{"compound": "molybdenum platinum germanide (Mo12PtGe3)", "space_group": "Pmmm, #47", "system": "neutral Mo vacancy defect (Vac_Mo) (site 3 of 5), 32-atom supercell", "method": "mTASK", "density of states within about 0.4 eV of the Fermi level [states/eV per atom]": 0.593}
{"compound": "lanthanum gold germanide (LaAu2Ge2)", "space_group": "I4/mmm, #139", "system": "Cd substituting for Au (Cd_Au), site fraction 1/10", "method": "r2SCAN", "density of states within about 0.4 eV of the Fermi level [states/eV per atom]": 0.260}
{"compound": "intermetallic MnAl", "space_group": "Pm-3m, #221", "method": "r²SCAN+rVV10", "density of states within about 0.4 eV of the Fermi level [states/eV per atom]": 0.512, "spin polarisation near the Fermi level [%]": -37.56, "largest spin moment on one atom [μB]": 3.346, "lab value": "MnAl (τ, P4/mmm): ordered moment = 1.94 μB (for Mn)"}
{"compound": "barium niobium arsenide (BaNbAs)", "space_group": "P4/nmm, #129", "method": "HSE06", "density of states within about 0.4 eV of the Fermi level [states/eV per atom]": 0.322}
{"compound": "intermetallic Au5Ga2SnPb", "space_group": "Cm, #8", "method": "optPBE-vdW", "density of states within about 0.4 eV of the Fermi level [states/eV per atom]": 0.368}
{"compound": "Y8Si3Te3Se", "space_group": "R-3m", "system": "neutral Se interstitial, 30-atom cell", "method": "SG4", "density of states within about 0.4 eV of the Fermi level [states/eV per atom]": 0.350}
{"compound": "CsCl-type CoSi", "space_group": "Pm-3m", "system": "Au substituting for Co, 12.5% Au", "method": "r2SCAN", "density of states within about 0.4 eV of the Fermi level [states/eV per atom]": 0.541, "spin polarisation near the Fermi level [%]": -56.23, "net spin moment of the cell [μB]": 4.963, "largest spin moment on one atom [μB]": 0.818}
{"compound": "intermetallic NbRu3Al2", "space_group": "P4/mmm, #123", "system": "Zn substituting for Al (Zn_Al), site fraction 1/8", "method": "HSE06", "density of states within about 0.4 eV of the Fermi level [states/eV per atom]": 0.297}
{"compound": "A15 Nb3Sn", "space_group": "Pm-3n", "system": "Mg substituting for Sn, 1 in 8", "method": "HSE06", "density of states within about 0.4 eV of the Fermi level [states/eV per atom]": 0.944}
{"compound": "Si2C", "space_group": "I-4m2", "method": "LDA", "density of states within about 0.4 eV of the Fermi level [states/eV per atom]": 0.140}
{"compound": "intermetallic YAuGa6", "space_group": "P4/mmm, #123", "system": "neutral Au vacancy defect (Vac_Au), 32-atom supercell", "method": "HSE06", "density of states within about 0.4 eV of the Fermi level [states/eV per atom]": 0.240}
{"compound": "Ta2CrB2", "space_group": "P4/mbm", "system": "Ga substituting for B, 1 in 12", "method": "r²SCAN+rVV10", "density of states within about 0.4 eV of the Fermi level [states/eV per atom]": 0.273}